We ran GGA-PBEsol on tetragonal strontium titanium trioxide (remark: doubtful) and found that its lowest optical phonon at the zone centre (negative if imaginary) is -48.10 cm⁻¹.
When NiMoSi (No. 216) is calculated with GGA-PBEsol, the lowest optical phonon at the zone centre (negative if imaginary) is 243.4 cm⁻¹.
We ran PET-MAD-S 1.6 (machine-learned potential) on Ru2TiWO8 (No. 10) and found that its lowest optical phonon at the zone centre (negative if imaginary) is 81.48 cm⁻¹.
We ran GGA-PBE on SnAl2SrO6 (No. 155) and found that its lowest optical phonon at the zone centre (negative if imaginary) is -213.8 cm⁻¹.